{"formula": "HfZn", "sg": "P4/nmm, tetragonal", "xc": "r²SCAN+rVV10", "volume [Å³/atom]": 18}